Calculated properties

rev-vdW-DF2 run on cyclic surface species [C(CH(CH₃)₂)CHCHC(CH₃)(O)CHCH] on Ru(10-11) finished: minimum adsorbate–surface C–Ru distance = 2.12 Å, minimum adsorbate–surface O–Ru distance = 2.08 Å, maximum C–C bond distance in the adsorbate = 1.54 Å, d(C–O) in the adsorbate = 1.48 Å